Computed values

With r2SCAN, we obtain for IrNa<sub>3</sub>Cl<sub>6</sub> (P2<sub>1</sub>/c, no. 14) a nearest neighbours (Ir–Cl) of 2.36 Å and a nearest neighbours (Na–Cl) of 2.73 Å.

With r2SCAN+rVV10, we obtain for InCaCs<sub>2</sub>Sb<sub>2</sub> (Ibam, no. 72) a nearest neighbours (In–Sb) of 3.10 Å, a nearest neighbours (Ca–Sb) of 3.14 Å and a nearest neighbours (Cs–Sb) of 3.82 Å.

Calculations on AgMgCa<sub>2</sub> (Amm2, no. 38) with r2SCAN yield a nearest neighbours (Mg–Ag) of 2.81 Å, a nearest neighbours (Ca–Ag) of 3.30 Å and a nearest neighbours (Ca–Mg) of 3.31 Å.

Calculations on VYKBr<sub>6</sub> (P-31c, no. 163) with r2SCAN+U+rVV10 yield a nearest neighbours (V–Br) of 2.66 Å, a nearest neighbours (Y–Br) of 2.79 Å and a nearest neighbours (K–Br) of 3.21 Å.

Calculations on MnCu5 (Cmmm) with r2SCAN yield a nearest neighbours (Cu–Cu) of 2.53 Å and a nearest neighbours (Mn–Cu) of 2.57 Å.

Calculations on Mg<sub>3</sub>Rb<sub>4</sub>F<sub>10</sub> (I4/mmm, no. 139) with r2SCAN yield a nearest neighbours (Mg–F) of 1.99 Å and a nearest neighbours (Rb–F) of 2.85 Å.

Calculations on CuPt<sub>4</sub>Ni<sub>4</sub> (I4/mmm, no. 139) with r2SCAN yield a nearest neighbours (Ni–Ni) of 2.50 Å, a nearest neighbours (Pt–Pt) of 2.62 Å and a nearest neighbours (Pt–Cu) of 2.65 Å.

With r2SCAN, we obtain for Cs<sub>2</sub>PdC<sub>2</sub>O<sub>6</sub> (C2/m, no. 12) a nearest neighbours (C–O) of 1.25 Å, a nearest neighbours (Pd–O) of 2.03 Å and a nearest neighbours (Cs–O) of 3.01 Å.

With r2SCAN, we obtain for NbMoCo6 (P-6m2) a nearest neighbours (Co–Co) of 2.43 Å, a nearest neighbours (Mo–Co) of 2.55 Å and a nearest neighbours (Nb–Co) of 2.55 Å.

With r2SCAN+rVV10, we obtain for RaCsP (Pnma, no. 62) a nearest neighbours (Ra–P) of 3.27 Å and a nearest neighbours (Cs–P) of 3.62 Å.

With r2SCAN+rVV10, we obtain for SrPdBi (Pnma) a nearest neighbours (Pd–Bi) of 2.81 Å and a nearest neighbours (Sr–Pd) of 3.32 Å.

Calculations on Y5Bi4Te (I4/m) with r2SCAN+rVV10 yield a nearest neighbours (Y–Bi) of 3.11 Å and a nearest neighbours (Y–Te) of 3.13 Å.